Simulation summary

- TlScSnCl$_{6}$ [P312]: r2SCAN+rVV10 effective mass of electrons 7.30 mₑ